Simulation summary

Compound; Space group; Functional; Remark; Result
RbYbCoO3; Cmcm, #63; r2SCAN+U shifted to the HSE06 gap; -; "long-wavelength refractive index 1.77; ion-clamped dielectric constant 3.15; refractive index n (λ = 589 nm) 1.81; long-wavelength birefringence 0.124; refractive-index anisotropy at 589 nm 0.142; Abbe value 31"
AgS3Br; P-1, #2; r2SCAN+rVV10; -; "occupation n_4d per Ag atom 9.9; occupied Ag 4d band centre relative to the VBM -3.27 eV; occupation n_3p per S atom 4.1; occupation n_4p per Br atom 5.5; occupied Br 4p band centre relative to the VBM -3.11 eV"
Rb3AgI2; I4/mmm; r2SCAN+rVV10; -; E_form -1.04 eV atom⁻¹
Zr4NiSn; P4/mcc, #124; r²SCAN; -; density of states at the Fermi energy including spin-orbit interaction 0.89 per eV per atom
TlPbTiBr6; P1, #1; r2SCAN+U+rVV10 shifted to the HSE06 gap; -; "theoretical energy difference ΔE (absorption onset minus band gap) 0.12 eV; lowest photon energy with direct absorption coefficient α_dir ≥ 10 μm⁻¹ 3.92 eV; direct absorption coefficient at 589 nm 0.00 per μm; theoretical maximum power conversion efficiency of a 0.5 μm thick solar cell from direct absorption 5.8 %"
TlBeBr3; C2/m, #12; r2SCAN shifted to the HSE06 gap + spin-orbit coupling; -; "589 nm refractive index along an indicatrix axis inclined at 17° to a 2.06; n at 589 nm along the indicatrix axis 20° from the crystallographic c axis 2.10; b-axis refractive index at 589 nm 2.10"
MgTaCo2; P4/mmm, #123; r²SCAN; -; maximum local spin magnetic moment μ_spin within a sphere 1.26 μB
Ta3Pd3Te14; P21/m; r2SCAN+rVV10; -; "occupation n_4d per Pd atom 9.2; centre of gravity of the occupied Pd 4d states with respect to the Fermi energy -3.82 eV; occupation n_5d per Ta atom 4.0; centre of gravity of the occupied Ta 5d states with respect to the Fermi energy -2.96 eV; occupation n_5s per Te atom 1.8; centre of gravity of the occupied Te 5s states with respect to the Fermi energy -11.53 eV"
NaPd3H2; Cmmm, #65; r²SCAN; -; "4d-projected local density of states at the Fermi level per eV per palladium atom 0.31; 1s-projected local density of states at the Fermi level per eV per hydrogen atom 0.088"
Zr7In3N2; Cmmm, #65; r²SCAN; metallic, and in good metals electrons carry most of the heat; "ratio of bulk modulus to shear modulus 2.43; longitudinal elastic wave velocity (vl) 5.25 km s⁻¹; S-wave velocity VS 2.71 km s⁻¹; average sound velocity 3.03 km s⁻¹; Debye temperature (ΘD) 338 K; minimum phonon thermal conductivity 0.83 W m⁻¹ K⁻¹"
RbLaTiS4; P21/m, #11; r2SCAN+rVV10; -; "abs(CQ) for La 49.2 MHz; highest ν_NQR(La) 10.3 MHz; principal EFG component Vzz at the Ti site -3.42 ×10²¹ V/m²; Ti-site field-gradient asymmetry parameter 0.31; abs(CQ) for Ti 20.4 MHz; highest ν_NQR(Ti) 4.33 MHz"
Ca2MgZn2; Immm, #71; r²SCAN; -; "average Ca Bader charge 1.30 e; average Mg Bader charge 0.83 e; average Zn Bader charge -1.72 e"